DFT results

Formula; Space group; Case; Theory; Remark; Result; experimental value
MnNi3Al2; P4/mmm; -1.5% uniaxial strain along [100]; DFT (LDA); -; "average DOS within approximately ±0.2 eV of the Fermi level 0.569 states/eV per atom; degree of spin polarisation around E_F -20.07 %; highest spin moment of any atom 3.401 μ_B"; -
WMoO6; P4/n; +1% uniaxial strain along [100]; PET-OMat-S (machine-learned potential); -; "elastic strain energy 0.601 meV atom⁻¹; uniaxial normal stress (compression negative) 1.450 GPa"; -
B2 MgAu; -; -; revPBE+D3(BJ); -; "average DOS within approximately ±0.2 eV of the Fermi level 0.276 states/eV per atom; ⟨v_F⟩ 13.49 10⁵ m/s"; -
Hf₂ZrTiSi₄; No. 6; -1.6% biaxial strain in the (010) plane; DFT-r2SCAN; -; mean atomic volume 16.3 Å³ per atom; -
LiAg₃; No. 194; +3% biaxial strain in the (0001) plane, other dimensions held; PBE+D3(BJ)-ATM; -; calculated energy gap 0.00 eV; -
CsLi₃S₂; No. 164; -; MS2; -; "m_h* (harmonic average over directions) 2.687 m_e; Voigt–Reuss–Hill shear modulus 4.02 GPa; VRH Young's modulus 10.38 GPa; single-crystal elastic constant C11 14.79 GPa; single-crystal elastic constant C12 7.37 GPa"; -
Sr₂ZrSnO₆; No. 87; -; rigid-ion Morse (force field); without LO-TO splitting; ω_max(Γ) 903 1/cm; -
TaNbO₄; No. 113; -; LAK; -; average DOS within approximately ±0.4 eV of the Fermi level 0.401 states/eV per atom; -
Hf3W3Sb2; R32; -; PET-MAD-S 1.6 (machine-learned potential); -; lowest Γ-point phonon frequency excluding acoustic modes (imaginary reported as negative) 77.04 1/cm; -
ZrSi; No. 65; -; DFT-PBEsol; without LO-TO splitting; ω_max(Γ) 330 1/cm; -
Ga₃AlP₄; No. 25; +3.38% shear strain between [100] and [010]; GW (G0W0 from PBE); -; calculated energy gap 2.00 eV; -
K; Im-3m; -; DFT-PBEsol; -; "mass density 0.916 g/cm^3; mean NN distance 4.516 Å; a-axis length 5.215 Å; average nearest-neighbor distance at the 8-coordinate K site 4.516 Å"; density 860 kg/m³ (at STP), a = 5.23 Å
ScAl₃N₄; No. 215; on the lattice of GaAl3N4; WC; -; calculated energy gap 3.22 eV; -
Cd₅SSe₄; No. 160; +1% biaxial strain in the (001) plane; DFT-PBEsol; -; mean atomic volume 27.8 Å³ per atom; -
Si₃C₅; No. 215; -; DFT-r2SCAN; -; mean atomic volume 9.2 Å³ per atom; -
TiTaN2O; Fmmm; -; DFT-PBEsol; -; "average DOS within approximately ±0.2 eV of the Fermi level 0.485 states/eV per atom; degree of spin polarisation around E_F 67.17 %; highest spin moment of any atom 0.586 μ_B"; -
Ba₂TiMoO₆; No. 123; -; DFT-PBE; -; E_f -2.74 eV/atom; -
fluorite-type NiSi₂; -; +3% biaxial strain in the (001) plane, other dimensions held; PET-MAD-S 1.6 (machine-learned potential); without LO-TO splitting; ω_max(Γ) 313 1/cm; -
NbRh; No. 123; -; DFT-PBE; -; "average DOS within approximately ±0.2 eV of the Fermi level 0.848 states/eV per atom; ⟨v_F⟩ 5.910 10⁵ m/s"; -
W₂Ru₃; No. 139; -; DFT-PBE; -; mean atomic volume 14.9 Å³ per atom; -
B1 CaTe; -; -1% uniaxial strain along [001]; DFT-PBEsol; -; "elastic strain energy 0.963 meV atom⁻¹; uniaxial normal stress (compression negative) -0.961 GPa"; -
InScO3; R3c; -; MACE-MPA-0+D3(BJ) (machine-learned potential); -; single-crystal elastic constant C44 74.12 GPa; -
wurtzite MgTe; -; -; PET-OMat-S (machine-learned potential); -; "single-crystal elastic constant C44 10.34 GPa; Poisson's ratio ν_H in the Hill approximation 0.341; isotropic aggregate V_P 3.663 km s⁻¹; S-wave velocity of the polycrystalline material 1.800 km s⁻¹; elastic Debye temperature θ_D 184.8 K"; -
Ti₄NbN₅; No. 12; +2% biaxial strain in the (010) plane, other dimensions held; DFT-r2SCAN; -; "mean NN distance 2.139 Å; shortest Ti–neighbor distance in the first coordination shell 2.120 Å; first-shell Ti bond distance (max.) 2.186 Å"; -